First-principles data

Calculations on HfNiSi in Pnma, orthorhombic with DFT (r2SCAN) yield a magnetization M of 0.00 μB/atom.